Task: estimate the r2SCAN result for an In atom (bonded to 5 O and 1 H; to 6 O without the defect; 1.95 Å from the defect) at an O vacancy holding one H (charge +1; as H on metal; the missing O was bonded to 3 In and 1 Ga; nearest metals In at 1.9 Å, In at 2.1 Å, Ga at 2.4 Å, In at 2.4 Å and Ga at 3.3 Å) in InGaZnO4 in the amorphous phase (remark: such values missed their lab check, which had only other elements; a learned potential made the glass; includes a lasting rearrangement of the glass).
Answer: C_Q(¹¹⁵In) 227 MHz and ηQ 0.30